r2SCAN meta-GGA run on Au2 Cu3 Pt2 in C2/m finished: bulk modulus K = 183 GPa
r2SCAN meta-GGA run on Cu5 La2 Pd5 in Pmmm finished: bulk modulus K = 126 GPa
r²SCAN+rVV10 run on YScTe3 in P21/m finished: bulk modulus K = 36 GPa
r2SCAN meta-GGA run on P2 Sc3 in Pnma finished: bulk modulus K = 100 GPa
r²SCAN+U run on Cl9 K1 W3 in P-31m finished: bulk modulus K = 14 GPa
r2SCAN meta-GGA run on Mg8 Ni2 Pt1 in C2/m finished: bulk modulus K = 55 GPa
r2SCAN meta-GGA run on Nb1 Rh1 Ta14 in Cmmm finished: bulk modulus K = 207 GPa
r2SCAN meta-GGA run on Al1 In2 Y6 in P-62m finished: bulk modulus K = 54 GPa
r2SCAN meta-GGA run on Ga1 Sc1 Sn1 in Cmcm finished: bulk modulus K = 73 GPa
r2SCAN meta-GGA run on Gd1 O12 Ta4 in Pm finished: bulk modulus K = 115 GPa
r²SCAN+U run on Ir1 Ni1 O4 in I41md finished: bulk modulus K = 201 GPa
r2SCAN meta-GGA run on La2 Pt2 Sb1 in P4/mbm finished: bulk modulus K = 92 GPa
r2SCAN meta-GGA run on Cu2 K3 O4 in Cmcm finished: bulk modulus K = 46 GPa
r²SCAN+rVV10 run on Ge1 K1 La1 Se4 in P21 finished: bulk modulus K = 23 GPa
r²SCAN+U run on Mn1 Na2 O8 S2 in C2/c finished: bulk modulus K = 46 GPa
r2SCAN meta-GGA run on CaHfO3 in Imma finished: bulk modulus K = 175 GPa
r2SCAN meta-GGA run on In1 N3 Ti4 in P63/mmc finished: bulk modulus K = 203 GPa
r2SCAN meta-GGA run on Mn1 Ru2 Ti1 in P4/mmm finished: bulk modulus K = 218 GPa
r²SCAN+U run on Al1 Co2 O4 in Imma finished: bulk modulus K = 212 GPa
r²SCAN+U run on MgTi4O8 in F-43m finished: bulk modulus K = 127 GPa
r2SCAN meta-GGA run on Ga1 Nb2 Ru3 in P4/mmm finished: bulk modulus K = 240 GPa
r2SCAN meta-GGA run on Sr3MgSn3 in C2/m finished: bulk modulus K = 37 GPa
r2SCAN meta-GGA run on Al1 Cu6 Zn5 in Cmmm finished: bulk modulus K = 136 GPa
r2SCAN meta-GGA run on Mg1 N2 Ta1 in P4/mmm finished: bulk modulus K = 277 GPa
r2SCAN meta-GGA run on BaIr in P63/mmc finished: bulk modulus K = 63 GPa
r2SCAN meta-GGA run on Ir2 Sc1 Ta1 in P4/mmm finished: bulk modulus K = 207 GPa
r2SCAN meta-GGA run on Ba2 In2 Sn3 in C2/m finished: bulk modulus K = 36 GPa
r2SCAN meta-GGA run on Ca3Au4Zn4 in Immm finished: bulk modulus K = 74 GPa
r2SCAN meta-GGA run on Fe7 P4 in P-6m2 finished: bulk modulus K = 158 GPa
r²SCAN+U run on F6 In3 V1 in Pnnm finished: bulk modulus K = 26 GPa
r2SCAN meta-GGA run on TbCu4Ag in F-43m finished: bulk modulus K = 121 GPa
r²SCAN+U run on F5 Mn1 V1 in C2/c finished: bulk modulus K = 87 GPa